DFT results

Ti₃CN₂ (C2/c) | PBE | formation energy from the elements -1.53 eV atom⁻¹
Mg5In (R32) | PBE | formation energy from the elements -0.04 eV atom⁻¹
Mn₂HgS₃ (P3m1) | PBEsol | formation energy from the elements -0.28 eV atom⁻¹
WSeO₆ (Pmma) | PBE | formation energy from the elements -1.03 eV atom⁻¹
CdPbTe₂ (P3m1) | PBEsol | formation energy from the elements -0.22 eV atom⁻¹
ordered AlP₀.₂₅As₀.₇₅ (R3m) | AM05 | formation energy from the elements -0.42 eV atom⁻¹
Ba₃Zr₂Te₇ (I4/mmm) | SevenNet-l3i5 (machine-learned potential) | formation energy from the elements -1.25 eV atom⁻¹
GaAlO₃ (Cm) | PBEsol | formation energy from the elements -2.49 eV atom⁻¹
Ga₂B₃P₅ (Imm2) | LDA (remark: doubtful: it includes the strain energy of another functional's geometry) | formation energy from the elements -0.26 eV atom⁻¹
CaLiSi (P4/nmm) | PBE (remark: doubtful: it includes the strain energy of another functional's geometry) | formation energy from the elements -0.30 eV atom⁻¹
cubic perovskite yttrium monoaluminate | r2SCAN | formation energy from the elements -3.58 eV atom⁻¹; vs experimental value: YAlO3 (perovskite, Pnma): formation enthalpy = -1813.4 kJ/mol (298 K)
Al₂Cu (P4/mmm) | r2SCAN (remark: doubtful: it includes the strain energy of another functional's geometry) | formation energy from the elements -0.04 eV atom⁻¹; vs experimental value: Al2Cu (I4/mcm): formation enthalpy = -9.75 kcal/mol, or -0.141 eV/atom (298 K)
MoMn (Pm-3m) | PBE | formation energy from the elements 0.17 eV atom⁻¹
K₂CaH₂Br₂ (P4/mmm) | r2SCAN+D3(BJ) | formation energy from the elements -1.39 eV atom⁻¹
InAlO₃ (R3m) | vdW-DF2 | formation energy from the elements -2.53 eV atom⁻¹
TiVW₂N₂ (C222₁) | LDA (remark: doubtful: it includes the strain energy of another functional's geometry) | formation energy from the elements -0.91 eV atom⁻¹
Ta₂Si₃C₅ (P3m1) | LDA (remark: doubtful: it includes the strain energy of another functional's geometry) | formation energy from the elements -0.03 eV atom⁻¹
ordered Mg₀.₅Cd₀.₅O (P4/nmm) | rev-vdW-DF2 | formation energy from the elements -1.98 eV atom⁻¹
IrPd₂NiGe₄ (Pm) | PBE | formation energy from the elements -0.32 eV atom⁻¹
W2S3Se (Cm) | PBE+D3(BJ) | formation energy from the elements -0.86 eV atom⁻¹
TaNbRu2Co2 (Imm2) | r2SCAN (remark: doubtful: it includes the strain energy of another functional's geometry) | formation energy from the elements -0.04 eV atom⁻¹
Mg4SSeTe2 (R3m) | PBEsol | formation energy from the elements -1.02 eV atom⁻¹
Cd₄As₂Se (P6̄m2) | rVV10 (remark: doubtful: it includes the strain energy of another functional's geometry) | formation energy from the elements -0.11 eV atom⁻¹
Ti₂CoCu (P4/mmm) | PBE (remark: doubtful: it includes the strain energy of another functional's geometry) | formation energy from the elements -0.20 eV atom⁻¹
K4CdP2 (R-3m) | r2SCAN | formation energy from the elements -0.47 eV atom⁻¹
ordered Zr₀.₆Ti₀.₄N (I4/mmm) | PW91 | formation energy from the elements -1.73 eV atom⁻¹
ellisite (Tl3AsS3) (R3m) | rSCAN | formation energy from the elements -0.40 eV atom⁻¹
dinickel germanide (P6₃/mmc) | r2SCAN | formation energy from the elements -0.25 eV atom⁻¹; vs experimental value: Ni2Ge (Pnma): formation enthalpy = -110.1 kJ/mol
TiTaGe₄ (F222) | r2SCAN | formation energy from the elements -0.28 eV atom⁻¹
GeSiO4 (P63mc) | MACE-MPA-0 (machine-learned potential) | formation energy from the elements -2.32 eV atom⁻¹
Fe3Cu3Sb2 (P-4m2) | BLYP (remark: doubtful: it includes the strain energy of another functional's geometry) | formation energy from the elements 0.35 eV atom⁻¹
cuprous chloride, isolated sheet | LDA | formation energy from the elements -0.48 eV atom⁻¹